Calculated properties

| Crystal | Space group | Theory | Energy separation between the two highest valence bands [eV] |
|---|---|---|---|
| C11H14N2O2 | C2/c, no. 15 | r²SCAN+rVV10 | 0.00 |
| Ag5BiS4 | Immm, no. 71 | DFT (r2SCAN) | 0.59 |
| NaHoCl4 | P2/c, no. 13 | r²SCAN+rVV10 | 0.06 |
| KNa2AuS2 | Pnnm, no. 58 | r²SCAN+rVV10 | 0.00 |